First-principles data

Q: What does DFT-r2SCAN give for the LiZn$_{2}$GaS$_{4}$ (110) surface (I$\bar{4}$2m)?
A: The E$_{surf}$ is 0.57 J m⁻².

Q: What does r2SCAN+rVV10 give for a neutral S vacancy in InSiS3 (P-31m)?
A: The ΔM$_{tot}$ per vacancy is 0.00 Bohr magnetons.

Task: estimate the DFT-r2SCAN result for interstitial Ne in MnFeCo6 (Amm2).
Answer: volume occupied by a single inserted Ne atom 19.6 Å³ and ΔM$_{tot}$ of the cell on adding one Ne atom 0.14 Bohr magnetons

Q: What does DFT-r2SCAN give for Zn$_{2}$ScSbO$_{6}$ (R3)?
A: The cell volume per atom is 11.2 Å^3/atom.

Task: estimate the r2SCANh result for Ca$_{7}$ZnTi$_{8}$Te$_{8}$O$_{48}$ (P312).
Answer: calculated E$_{gap}$ with SO coupling 4.00 eV, ρ 4.64 g/cc and decomposition energy (negative if stable) 13 meV atom⁻¹

Task: estimate the DFT-r2SCAN result for Mg$_{3}$Rh$_{4}$As (I4/mmm).
Answer: ρ 8.14 g/cc, decomposition energy (negative if stable) 3 meV atom⁻¹, cohesive energy per atom 4.31 eV atom⁻¹ and DOS at E$_{F}$ 0.20 per eV per atom

Task: estimate the DFT-PBEsol result for Ir$_{3}$Sn$_{4}$ (Pnma).
Answer: incompressibility 145 GPa

Task: estimate the derived from r2SCAN, and from the RPA on the lowest face (on RPBE's orbitals, with r2SCAN's relaxation) result for rock-salt KCl (Fm-3m).
Answer: Griffith fracture toughness K$_{Ic}$ from the RPA surface energy 0.097 MPa √m